Crystal & Case & Functional & Remark & Energy relative to AbA Ba stacking [meV per unit cell] & vdW gap d$_{vdW}$ (atomic plane to atomic plane) [Å] \\
\hline
bilayer of boron phosphide on WSSe (S-W-Se from the bottom) in AbA Cb stacking & stacking sequence read from the bottom up, capital letters denote anions, lattice-matched by strain & rev-vdW-DF2 & not checked against measurements; sensitive to the choice of valence shells & -23.52 & 3.386 \\